hybrid DFT (HSE06) gives a (001) slab of Mg2Y intermetallic in I4_1/amd, no. 141 (20.6 Å thick film) an E_vac − E_F of 2.94 eV.
DFT (r2SCAN) gives a (100) slab of NiAl2 intermetallic in I4/mmm, no. 139 (6.0 Å thick film) an E_vac − E_F of 4.53 eV.
SOGGA predicts that a (001) slab of ScW intermetallic in P4/nmm, no. 129 (15.0 Å thick film) has an E_vac − E_F of 3.04 eV.
DFT-PBEsol gives the (0001) surface of NbNi3 in R-3m (6.4 Å film) an E_vac − E_F of 4.92 eV.
HISS gives the (10-10) surface of La3AuAl3Si2 in P-62m (12.5 Å film) an E_vac − E_F of 2.44 eV.
r2SCAN+SOC predicts that CuAu-type NbIr (101) (9.1 Å thick film) (remark: doubtful: the cells may differ in a second way, such as a distortion that only some of them made, so their differences needn't come from the stated change) has an E_vac − E_F of 4.60 eV.
DFT-PBEsol gives the (100) surface of FeCoNi3 in I4mm (7.4 Å film) an E_vac − E_F of 4.47 eV.
DFT (r2SCAN) predicts that a (10-10) slab of ScAgSn intermetallic in P6_3mc, no. 186 (7.9 Å thick film) has an E_vac − E_F of 4.45 eV.
DFT (r2SCAN) predicts that a (110) slab of FePt5 intermetallic in P4/mmm, no. 123 (3.9 Å thick film) (remark: doubtful) has an E_vac − E_F of 5.49 eV.
DFT-PBEsol predicts that a (010) slab of Y2Cu2Ga intermetallic in C2/c, no. 15 (5.4 Å thick film) has an E_vac − E_F of 3.30 eV.
DFT (r2SCAN) predicts that a thin film exposing the (110) face of Zr3NbPd2 intermetallic (approximately 10 Å thick, {110} in cubic notation) has an E_vac − E_F of 3.91 eV.
MVS predicts that a (110) slab of Ca5RhPd4 intermetallic in P4/mmm, no. 123 (7.4 Å thick film) has an E_vac − E_F of 3.32 eV.
DFT (r2SCAN) gives the (110) surface of Ta2NbRu in Fm-3m (9.0 Å film) an E_vac − E_F of 4.53 eV.
DFT (r2SCAN) gives a (001) slab of Nb2Sn intermetallic in I4/mmm, no. 139 (4.5 Å thick film) an E_vac − E_F of 3.39 eV.
DFT (r2SCAN) predicts that a (100) slab of CaPd2Zn2 intermetallic in I4/mmm, no. 139 (6.1 Å thick film) has an E_vac − E_F of 3.85 eV.
DFT (LDA) predicts that La4GeSb (100) in P2_1/m, no. 11 (12.2 Å thick film) has an E_vac − E_F of 2.66 eV.
DFT-PBEsol gives a (101) slab of V4MoPt5 intermetallic in P4/mmm, no. 123 (10.6 Å thick film) an E_vac − E_F of 4.63 eV.
rVV10 predicts that a thin film exposing the (100) face of magnesium tin phosphide MgSnP (thickness ≈ 9 Å, indices referred to the ordered cell, Ca substituted for the outermost Mg) has an E_vac − E_F of 3.03 eV.
MVS predicts that a (101) slab of hafnium aluminum phosphide Hf4AlP in P4/mcc, no. 124 (6.1 Å thick film) has an E_vac − E_F of 3.55 eV.
DFT (r2SCAN) predicts that a (101) slab of InBi intermetallic in P4/nmm, no. 129 (13.8 Å thick film) has an E_vac − E_F of 4.05 eV.
HSE12s predicts that the (110) surface of Ti2Nb2In in C2/m (12.7 Å film) has an E_vac − E_F of 3.65 eV.
DFT (LDA) gives a (100) slab of titanium rhodium silicide Ti2RhSi2 in P4/mbm, no. 127 (6.1 Å thick film) an E_vac − E_F of 4.36 eV.
PBEsol+SOC predicts that a (110) slab of CoFe intermetallic in Pm-3m, no. 221 (4.0 Å thick film) has an E_vac − E_F of 4.85 eV.
hybrid DFT (HSE06) predicts that La2Ta2O5Se2 (101) in I4/mmm, no. 139 (4.0 Å thick film) has an E_vac − E_F of 2.79 eV.